DFT results

We ran RPBE on r2SCAN geometries on nickel hopping between interstitial positions in tantalum nitride (TaN) [P-62m] (remark: not checked against measurements; may not be converged with the cell's size) and found that its formation energy of the highest transition state for Ni migration, referenced to bulk Ni is 7.27 eV.